Calculated properties

RhCo$_5$Nb$_6$ (C2/m); PBEsol (remark: doubtful: the cell and its end members may not have kept one structure); formation energy referenced to the P2/m phases of NbRh and NbCo: 10.75 meV/atom